Task: estimate the r²SCAN result for Mg$_2$TiRh$_3$ in Cmmm.
Answer: lightness in the CIE L*a*b* color space 75, CIELAB a* (+ red, − green) 2, b* (CIELAB color) -2 and C* value in CIELAB color space 3

Q: What does r²SCAN give for Sr$_3$Zn$_2$Al$_4$ in C2/m?
A: The lightness in the CIE L*a*b* color space is 78, the CIELAB a* (+ red, − green) is 1, the b* (CIELAB color) is 2 and the C* value in CIELAB color space is 3.

Task: estimate the r²SCAN result for YRhZn in Cmcm.
Answer: lightness in the CIE L*a*b* color space 75, CIELAB a* (+ red, − green) 3, b* (CIELAB color) 2 and C* value in CIELAB color space 3

Task: estimate the r²SCAN result for ZrTa2Tc3 in P4/mmm.
Answer: lightness in the CIE L*a*b* color space 81, CIELAB a* (+ red, − green) -4, b* (CIELAB color) 0.00 and C* value in CIELAB color space 4

Task: estimate the r²SCAN result for TiTaPd$_4$ in P4/mmm.
Answer: lightness in the CIE L*a*b* color space 76, CIELAB a* (+ red, − green) -1, b* (CIELAB color) -3 and C* value in CIELAB color space 3

Q: What does r²SCAN give for Ca2Rh4PdSb3 in P-4m2?
A: The lightness in the CIE L*a*b* color space is 77, the CIELAB a* (+ red, − green) is 0.00, the b* (CIELAB color) is 4 and the C* value in CIELAB color space is 4.

Q: What does r²SCAN give for SrMgAgGa$_2$ in Imm2?
A: The lightness in the CIE L*a*b* color space is 81, the CIELAB a* (+ red, − green) is -7, the b* (CIELAB color) is 1 and the C* value in CIELAB color space is 7.

Task: estimate the r²SCAN result for Nb$_4$GaC$_2$S in P$\bar{6}$m2.
Answer: lightness in the CIE L*a*b* color space 75, CIELAB a* (+ red, − green) 0.00, b* (CIELAB color) 1 and C* value in CIELAB color space 1

Task: estimate the r²SCAN result for CaAu$_3$AlSn in C2/c.
Answer: lightness in the CIE L*a*b* color space 86, CIELAB a* (+ red, − green) 0.00, b* (CIELAB color) 2 and C* value in CIELAB color space 2

Task: estimate the r²SCAN result for HfZrCoIr in F$\bar{4}$3m.
Answer: lightness in the CIE L*a*b* color space 72, CIELAB a* (+ red, − green) 0.00, b* (CIELAB color) 0.00 and C* value in CIELAB color space 0.00

Q: What does r²SCAN give for ZrGa$_6$Al in Cmmm?
A: The lightness in the CIE L*a*b* color space is 87, the CIELAB a* (+ red, − green) is 0.00, the b* (CIELAB color) is 0.00 and the C* value in CIELAB color space is 0.00.

Q: What does r²SCAN give for BaPdSn$_2$ in Cmcm?
A: The lightness in the CIE L*a*b* color space is 73, the CIELAB a* (+ red, − green) is 2, the b* (CIELAB color) is 5 and the C* value in CIELAB color space is 5.